Simulation summary

Formula  Symmetry  Functional  Remark  E_mix (ref. Mn2Mo and Mn2W, both I4/mmm) [meV per atom]
Mn6Mo2W  Fmmm, No. 69  r2SCAN+rVV10  doubtful: the cell and its end members may not have kept one structure  1.563